| Formula | Space group | Case | Method | Remark | Result |
|---|---|---|---|---|---|
| ordered In0.75Ga0.25Se0.75S0.25 | P3m1 | neutral Se antisite on the S site, relative to the pure elements, supercell of 32 atoms | PBE+D3 | doubtful: it includes the strain energy of another functional's geometry | formation energy E_f 0.22 eV |
| AlB2N2P | Imm2 | (100) surface, 6.4 Å film | PBE+D3 | doubtful: it includes the strain energy of another functional's geometry | surface energy σ 2.12 J/m^2 |
| ZrHf3O8 | Pmmm | neutral O vacancy (site 1 of 4), 24-atom cell, from the pure elements | AM05 | - | formation energy E_f 7.11 eV |
| (100) BaSrBi surface | Imm2 | t_film = 7.7 Å | GGA-PBEsol | - | average distance from each atom to its closest neighbor 3.464 Å; film thickness measured between the outermost atomic centers 6.682 Å; shortest interatomic distance 3.311 Å |
| GaS | R-3m | neutral Cu interstitial, 28-atom cell, S-rich | PET-MAD-S 1.6+D3(BJ) (machine-learned potential) | - | formation energy E_f 1.22 eV |
| (10-10) aluminum nitride surface | - | t_film = 16.2 Å | PET-OMat-S (machine-learned potential) | - | surface energy σ 2.17 J/m^2 |
| wurtzite CdTe | P63mc | neutral O interstitial, 36-atom cell, Te-rich | GGA-PBEsol | - | formation energy E_f -0.30 eV |
| Sc2AlN3 | C2/m | (001) surface, 11.8 Å film | GGA-PBE | - | electron affinity 2.79 eV |
| W2MoN3 | Cm | - | GGA-PBE | - | mean density of states in a window of roughly ±0.2 eV centred on E_F 0.525 states/eV per atom; G_VRH 159.5 GPa; isotropic Young's modulus in the Voigt–Reuss–Hill (VRH) scheme 417.0 GPa; ν (Hill average) 0.307; longitudinal sound speed in the polycrystalline material 6.493 km/s; transverse elastic wave velocity in the polycrystal 3.426 km/s |
| HfZrTi2S8 | Pm | - | HSE | - | calculated widest band gap in the vicinity of the Fermi level 1.335 eV; calculated energy gap between occupied and unoccupied states 1.335 eV |
| ordered Ge0.375Si0.625 | Cm | - | GGA-PBE | - | cell volume per atom 21.6 A^3/atom |
| ordered Si0.5Ge0.5 | P3m1 | - | GGA-PBEsol | - | a-axis lattice constant 3.915 Å; c 6.455 Å |